First-principles data

When a rhombohedral PbGe(112̄0) slab (R3̄m, rhombohedral) (5.1-Å-thick slab) is calculated with DFT-LDA, the work function Φ is 4.3 eV.